Simulation summary

Task: estimate the r²SCAN+rVV10 result for C₉H₆N₂O₂S (space group P-1, triclinic).
Answer: occupation n_2p per N atom 3.6, VBM-referenced center of mass of the occupied N 2p partial DOS -4.85 eV, occupation n_3p per S atom 3.8 and VBM-referenced center of mass of the occupied S 3p partial DOS -3.28 eV

Q: What does DFT (r2SCAN) give for strontium aluminum oxide (Sr₂Al₆O₁₁) (space group Pnnm, orthorhombic)?
A: The occupation n_3p per Al atom is 0.7, the VBM-referenced center of mass of the occupied Al 3p partial DOS is -3.41 eV, the occupation n_2p per O atom is 5.2 and the VBM-referenced center of mass of the occupied O 2p partial DOS is -2.30 eV.

Q: What does r²SCAN+rVV10 give for Ba₆As₃O (space group Cmc2₁, orthorhombic)?
A: The occupation n_2p per O atom is 5.3 and the barycentre of the filled part of the O 2p band referenced to the Fermi energy is -3.93 eV.

Task: estimate the DFT (r2SCAN) result for RbEuP₄O₁₂ (space group P2₁/c, monoclinic).
Answer: occupation n_4p per Rb atom 6.0, VBM-referenced center of mass of the occupied Rb 4p partial DOS -8.22 eV, occupation n_5d per Eu atom 1.1, VBM-referenced center of mass of the occupied Eu 5d partial DOS -3.55 eV, occupation n_4f per Eu atom 6.1 and VBM-referenced center of mass of the occupied Eu 4f partial DOS -0.73 eV

Task: estimate the r²SCAN+rVV10 result for AgBiO2 (space group P21/m).
Answer: occupation n_4d per Ag atom 9.7, VBM-referenced center of mass of the occupied Ag 4d partial DOS -2.78 eV, occupation n_6s per Bi atom 1.7, VBM-referenced center of mass of the occupied Bi 6s partial DOS -8.72 eV, occupation n_6p per Bi atom 1.5 and VBM-referenced center of mass of the occupied Bi 6p partial DOS -3.84 eV

Q: What does DFT (r2SCAN) give for Sr2MnRh4Sn3 (space group P-4m2)?
A: The occupation n_5p per Sn atom is 2.9 and the barycentre of the filled part of the Sn 5p band referenced to the Fermi energy is -3.05 eV.

Task: estimate the r²SCAN+rVV10 result for ordered CsTe₀.₅S₀.₅ (space group Pnma, orthorhombic).
Answer: occupation n_5p per Cs atom 6.0, VBM-referenced center of mass of the occupied Cs 5p partial DOS -8.58 eV, occupation n_5s per Te atom 1.9, VBM-referenced center of mass of the occupied Te 5s partial DOS -9.84 eV, occupation n_5p per Te atom 4.6 and VBM-referenced center of mass of the occupied Te 5p partial DOS -1.37 eV

Q: What does DFT (r2SCAN) give for Zr2VIr3 (space group P63/mmc)?
A: The occupation n_4d per Zr atom is 3.0, the barycentre of the filled part of the Zr 4d band referenced to the Fermi energy is -2.68 eV, the occupation n_3d per V atom is 3.9, the barycentre of the filled part of the V 3d band referenced to the Fermi energy is -2.34 eV, the occupation n_5d per Ir atom is 7.9 and the barycentre of the filled part of the Ir 5d band referenced to the Fermi energy is -3.59 eV.

Task: estimate the DFT (r2SCAN) result for HgZr(AsO4)2 (space group C2/m).
Answer: occupation n_5d per Hg atom 9.7, VBM-referenced center of mass of the occupied Hg 5d partial DOS -4.81 eV, occupation n_4d per Zr atom 1.7, VBM-referenced center of mass of the occupied Zr 4d partial DOS -3.52 eV, occupation n_4s per As atom 0.5 and VBM-referenced center of mass of the occupied As 4s partial DOS -8.57 eV

Task: estimate the r²SCAN+rVV10 result for C₁₄H₂₀N₂O₂ (space group P2₁, monoclinic).
Answer: occupation n_2p per C atom 2.8, VBM-referenced center of mass of the occupied C 2p partial DOS -5.50 eV, occupation n_1s per H atom 0.7, VBM-referenced center of mass of the occupied H 1s partial DOS -5.77 eV, occupation n_2p per O atom 4.7 and VBM-referenced center of mass of the occupied O 2p partial DOS -3.96 eV

Task: estimate the r²SCAN+U result for RbLiNpO3 (space group Cmcm).
Answer: occupation n_2p per O atom 4.9 and VBM-referenced center of mass of the occupied O 2p partial DOS -3.20 eV

Q: What does DFT (r2SCAN) give for gold gallium tin antimonide (Au₄GaSn₂Sb) (space group P2/m, monoclinic)?
A: The occupation n_5p per Sb atom is 3.3 and the barycentre of the filled part of the Sb 5p band referenced to the Fermi energy is -3.59 eV.